| compound | space group | system | functional | remark | result |
|---|---|---|---|---|---|
| tetragonal ordered Hg0.2Zn0.8Te0.8S0.2 | I-4 | - | r2SCAN+rVV10 | doubtful: it includes the strain energy of another functional's geometry | E_form -0.52 eV/atom |
| cubic Nb-Ir compound NbIr3 | Pm-3m | +1% uniaxial strain parallel to [110] | GGA-PBEsol | without LO-TO splitting | highest Γ-point phonon frequency 173 cm^-1 |
| trigonal IrSF | P3m1 | external pressure of 6 GPa | PBEsol+D3(BJ)-ATM+SOC | without LO-TO splitting | highest Γ-point phonon frequency 480 cm^-1 |
| monoclinic Ba2LaZrO6 (barium lanthanum zirconium oxide) | C2/m | ε = -2.4% along [010], all other strain components zero | MACE-MPA-0 (machine-learned potential) | without LO-TO splitting | highest Γ-point phonon frequency 644 cm^-1 |
| monoclinic ordered Na0.5Rb0.5BiSe2 | C2 | - | M06-HF | - | calculated minimum vertical band gap 6.670 eV |
| LaScRu | P4/nmm | - | PET-MAD-S 1.6 (machine-learned potential) | doubtful: it relaxed to a cell whose proportions differ from the given one's by over 8% | volume 23.3 Å³ per atom |
| tetragonal ZrVSb (zirconium vanadium antimonide) | I4/mmm | - | PET-MAD-S 1.6 (machine-learned potential) | - | volume 19.5 Å³ per atom |
| trigonal Ni-Ag-Ga compound Ni2AgGa2 | P-3m1 | - | PET-OMat-S (machine-learned potential) | - | E_form -0.14 eV/atom |
| monoclinic PtGeSTe | C2/m | - | optB86b-vdW | - | calculated Eg 0.00 eV |
| Sr2AgAuAsPO8 | Amm2 | - | mBEEF | - | volume 15.0 Å³ per atom |
| inverse Heusler Mn2RuSn | F-43m | -1.5% biaxial strain in the (111) plane, other dimensions held | r2SCAN meta-GGA | - | frequency of the lowest Γ-point optical mode (negative values denote imaginary frequencies) 153.7 cm^-1 |
| cubic CaIr3B (calcium iridium boride) | Pm-3m | - | SevenNet-l3i5 (machine-learned potential) | - | K0 179 GPa |